Simulation summary

Task: estimate the r²SCAN result for the (110) surface of Sc2W2C3 (C2/m) (9.1 Å film).
Answer: DOS within ~0.2 eV of E$_{F}$ 0.559 states/eV per atom